CH₃ on Mo(321) with 1.2 preadsorbed C₆H₆ per nm², 1.67 nm² of surface per periodic cell; rev-vdW-DF2; net Bader charge on the adsorbate -0.49 e; work function change on adsorption -0.06 eV; highest harmonic wavenumber of the adsorbate 2966 cm-1